{"formula": "orthorhombic La2ZnO4", "sg": "Cmce", "case": "(100) surface plane", "xc": "r²SCAN", "IP [eV]": 4.85}
{"formula": "Ir3InGa2", "sg": "P4/mmm", "xc": "r²SCAN", "mean atomic volume [Å^3/atom]": 14.8}